DFT results

compound	symmetry	system	functional	remark	result
surface reaction Si3H8* → SiH3SiH2SiH2* + H* on the (110) face of CsCl-type RuSi with mixed Ru–Si termination and 3.1 preadsorbed PF3 per nm²	-	simulation cell of 0.97 nm² in the surface plane	rev-vdW-DF2	-	Si-H distance in the transition state (breaking bond) 1.78 Å; magnitude of the transition state's imaginary frequency (rigid slab) 57 cm-1; net Bader charge on the adsorbate in the transition state 0.37 e; zero-point correction to the forward barrier -0.10 eV
MgO	Fm-3m	Hg on Mg's site, net spin 1 μB at charge -1 and 0 μB at charge -2	DD-r2SCAN	such values missed their lab check	relaxation energy (charge -1, from the geometry of charge -2) 1.24 eV; Huang Rhys factor (charge -1, from the geometry of charge -2) 17; effective phonon energy (charge -1, along the -1/-2 configuration coordinate) 65 meV; relaxation energy (charge -2, from the geometry of charge -1) 1.19 eV; Huang Rhys factor (charge -2, from the geometry of charge -1) 16; effective phonon energy (charge -2, along the -1/-2 configuration coordinate) 65 meV
nickel disilicide	#225	N in an interstitial position, lowest-energy site, N coordinated by 2 Si and 1 Ni	r2SCAN	rough, from a coarse k-mesh	relaxation volume 12.1 Å³
β-Ga2O3:V (C2/m) with [V] = 3.2×10²¹ cm⁻³ (8.33% of the Ga sites)	-	neutral dopants periodically arranged on sites with 6-fold oxygen coordination, undoped lattice constants from r2SCAN, SOC omitted	TASK on r2SCAN geometries	not checked against measurements	calculated mean energy of the lowest majority-spin V d level in the gap (above the valence band edge) 2.52 eV; calculated bottom of the lowest majority-spin V d level in the gap (above the valence band edge) 2.30 eV; calculated top of the lowest majority-spin V d level in the gap (above the valence band edge) 2.73 eV; filling of the lowest majority-spin V d level in the gap 100 %; share on V of the lowest majority-spin V d level in the gap 87 %